DFT results

At the r²SCAN+rVV10 level, Rh3V2O10 (P21/c) (remark: the magnetic order is undecided) shows a maximum atomic magnetic moment μ_max of 0.19 Bohr magnetons, a saturation magnetic polarisation Js of 0.06 T, an absolute spin polarisation at the Fermi level of 100 % and an E(lowest non-FM order) − E(FM) of 0.0 meV per magnetic atom.
According to HSE, AgMg2(PO4)2 (I4cm) has an E_form of -2.2 eV/atom.
According to r²SCAN, Y2Ti2Si3 (C2/c) has a theoretical density of 4.45 g cm⁻³ and an electronic DOS g(EF) of 0.60 per eV per atom.
At the r²SCAN level, Ti2CuSn (I4/mmm) shows a maximum atomic magnetic moment μ_max of 0.99 Bohr magnetons, a saturation magnetic polarisation Js of 0.00 T, an absolute spin polarisation at the Fermi level of 0.00 % and an E(lowest non-FM order) − E(FM) of -51 meV per magnetic atom.
According to r²SCAN, LaYFe2Rh2GeSi3 (P4mm) has a mean atomic volume of 17 A^3/atom.
According to r²SCAN, RbNaCoMnSe3 (C2) has an E_form of -1.0 eV/atom.
According to r²SCAN, Hf2Mn4Ga3C3 (Cmcm) has a shear modulus of 103 GPa and a Young's modulus (Y) of 240 GPa.
According to r²SCAN, Mn3Ni24Sn5 (Pm-3m) has a mean atomic volume of 12 A^3/atom.
At the PET-MAD, harmonic, on a structure that the potential relaxed and DFT didn't level, MgBeTe2 (P3) shows a frequency of the softest zone-centre optic mode with a machine-learning interatomic potential (negative when imaginary) of 10 cm-1, a ML-potential frequency of the top Gamma-point phonon excluding the LO shift of 529 cm-1, a MLIP-predicted frequency of the softest cell-doubling mode (negative for an unstable mode) of 6 cm-1, a largest imaginary phonon frequency from a machine-learning potential (given as negative, 0 if none) of 0 cm-1, an upper limit of the phonon spectrum predicted by an ML potential of 533 cm-1 and an average phonon frequency from a machine-learning interatomic potential of 212 cm-1.
At the r²SCAN+rVV10 level, Ge2MoO7 (Cmmm) shows a mean atomic volume of 11 A^3/atom.
According to r²SCAN, Sr3ZrO5 (P-4n2) has an E_form of -3.3 eV/atom.
According to r²SCANh, FeRhO3 (P63/mmc) has a maximum atomic magnetic moment μ_max of 3.69 Bohr magnetons, a saturation magnetic polarisation Js of 0.00 T and an E(lowest non-FM order) − E(FM) of -303 meV per magnetic atom.
According to r²SCAN, BaLa3O3 (Pm) has a theoretical density of 5.49 g cm⁻³, a decomposition energy ΔEd (compound minus competing phases) of 37 meV atom⁻¹, a crystal binding energy relative to isolated atoms of 5.79 eV/atom and an electronic DOS g(EF) of 0.22 per eV per atom.
According to r²SCAN, Ti4B2C3 (P-3m1) (spin-unpolarized) has a shear modulus of 216 GPa and a Young's modulus (Y) of 506 GPa.
At the r²SCAN+rVV10 level, ordered Sb2Se2.5S0.5 (P-1) shows a mean atomic volume of 28 A^3/atom.
At the r²SCAN level, BaSrYTaO6 (P42/n) shows a theoretical density of 6.71 g cm⁻³, a decomposition energy ΔEd (compound minus competing phases) of 12 meV atom⁻¹ and a crystal binding energy relative to isolated atoms of 6.76 eV/atom.
At the r²SCAN level, Pd5Se (C2/m) shows a mean atomic volume of 15 A^3/atom.
At the r²SCAN level, K3NaGe2Si2 (Pnma) shows a calculated energy gap of 1.6 eV.
According to r²SCAN+rVV10, MgB2C2 (Pbcn) has a net spin moment of 0.0 Bohr magnetons per atom.
At the r²SCAN+U level, BiZnFe11O19 (P63mc) shows a theoretical density of 5.62 g cm⁻³ and a decomposition energy ΔEd (compound minus competing phases) of 33 meV atom⁻¹.
At the r²SCAN level, BeB2O4 (I-42d) shows a mean atomic volume of 7 A^3/atom.
At the r²SCAN+U level, Li10MnO6 (Pc) shows a maximum atomic magnetic moment μ_max of 3.78 Bohr magnetons, a saturation magnetic polarisation Js of 0.00 T and an E(lowest non-FM order) − E(FM) of -172 meV per magnetic atom.
At the r²SCAN level, HfFe2Pt5 (P4/mmm) shows a theoretical density of 17.51 g cm⁻³, a decomposition energy ΔEd (compound minus competing phases) of 22 meV atom⁻¹, a crystal binding energy relative to isolated atoms of 6.24 eV/atom and an electronic DOS g(EF) of 0.36 per eV per atom.
According to r²SCAN, Sr2NbVO6 (I41/amd) has a mean atomic volume of 12 A^3/atom.
At the r²SCAN+rVV10 level, VAu3 (P4/mmm) shows a theoretical density of 16.09 g cm⁻³, a crystal binding energy relative to isolated atoms of 4.22 eV/atom and an electronic DOS g(EF) of 0.367 per eV per atom.
According to HSE, NaInS2 (R-3m) has a calculated energy gap of 2.8 eV. Experiment gives it a band gap of 2.3 eV.
According to r²SCAN+U+rVV10, MnFeO2(OH) (P-1) has a calculated minimum direct energy gap of 1.25 eV.
At the r²SCAN+rVV10 level, Ru3Se5F2 (P21) shows an E_form of -0.8 eV/atom.
At the r²SCAN+rVV10 level, HgGe2Bi2 (P1) shows an E_form of 0.0 eV/atom.
At the r²SCAN+U level, MnScThO5 (Pc) shows a theoretical density of 7.00 g cm⁻³ and a decomposition energy ΔEd (compound minus competing phases) of 82 meV atom⁻¹.
At the r²SCAN level, Na3Os5Pb2 (P-3m1) shows an E_form of 0.0 eV/atom.
At the r²SCAN with independent particles and HSE06's gap, at 589 nm level, Li2MgCdHfO5 (C2) (gap: HSE06, wavelength: 589, thickness: 500) shows a n at 589 nm (for ħω < direct Eg) of 1.93 and a birefringence Δn at 589 nm for a photon energy below the direct gap of 0.024.